DFT results

ScGe in Pnma by MVS → calculated band gap 0.00 eV
Ti3FeIr2(110) slab in P4/mmm, 10.3 Å film by HSE12 → calculated band gap 0.00 eV
Y3Co(001) slab in Pnma, 6.2 Å film by r²SCAN+rVV10 → calculated band gap 0.00 eV; vs experiment: bulk Y3Co (Pnma): band gap 0 eV (a metal, no gap)
ZrCo4Ge6(001) slab in I-42m, 12.8 Å film by r²SCAN → calculated band gap 0.00 eV
SrNi2In2 in C2/m by r²SCAN-L → calculated band gap 0.00 eV
Ba2IrAl in R3m by HSE12s → calculated band gap 0.00 eV
Co2PtSi2 in P4/mbm, (100) surface, 6.6 Å film by HSE → calculated band gap 0.00 eV
K2TeBr4I2 in C2/m by HSE → calculated band gap 2.58 eV
YAgS2(001) slab in P-42_1m, 4.1 Å film by MS1 → calculated band gap 2.83 eV
LuInI6 in C2, atomically thin sheet, 2 layers by HSE06+D3 → calculated band gap 2.73 eV
Cu2HgSnSe2S2 in Fmm2 by B3PW91 → calculated band gap 0.85 eV
CoNiSi in Pnma by r²SCAN+rVV10 → calculated band gap 0.00 eV
RbAgInCl6 in C2, (100) surface, 13.8 Å film by GGA-PBEsol (remark: doubtful: the gap is so narrow that the bands may be crossed or inverted) → calculated band gap 0.05 eV
Au2CdO4 in I4_1/a by HSE → calculated band gap 3.03 eV
InGa4P5 in I-4m2 by mBEEF → calculated band gap 1.91 eV
Mg2Ag2In, (100) thin film, about 8 Å thick (on the ordered crystal's own axes) by HSE → calculated band gap 0.00 eV
Ca2CuFeO3S, (100) thin film, about 8 Å thick by r²SCAN (remark: doubtful: the cell isn't fully relaxed) → calculated band gap 0.00 eV
RuCoNi(110) slab in I4mm, 10.8 Å film by HSE03 → calculated band gap 0.00 eV
SrCaCo4Ga4 in F222 by HSE → calculated band gap 0.34 eV
ScSe2 in C2/m by HSE → calculated band gap 0.91 eV
LiScZrCoCu2Al3 in Pm by HSE → calculated band gap 0.00 eV
CaCoF4(001) slab in I4_1/a, 10.9 Å film by PBEsol+U → calculated band gap 2.70 eV
NbFe4B2, (100) thin film, about 8 Å thick (on the ordered crystal's own axes), with Co for the outermost Fe by GGA-PBEsol → calculated band gap 0.00 eV
LaAu2, (110) thin film, about 8 Å thick by HSE → calculated band gap 0.00 eV
MgAgF4(001) slab in P2_1/c, 5.4 Å film by HSE → calculated band gap 0.00 eV
YbPd2Si, (010) film, about 10 Å thick, with Ag for the outermost Pd by r²SCAN → calculated band gap 0.00 eV
Pt8In(001) slab in I4/mmm, 5.9 Å film by HSE → calculated band gap 0.00 eV
K2RbAuBr2 in Imm2 by DD-r²SCANH → calculated band gap 5.20 eV
PtGeS in Pca2_1 by HSE → calculated band gap 1.37 eV
SnGe3STe3 in Pm by HSEsol → calculated band gap 0.23 eV
CaPtSi(001) slab in P2_13, 12.6 Å film by r²SCAN → calculated band gap 0.00 eV
Ge3C(11-20) slab in R-3m, 9.1 Å film by r²SCAN → calculated band gap 0.00 eV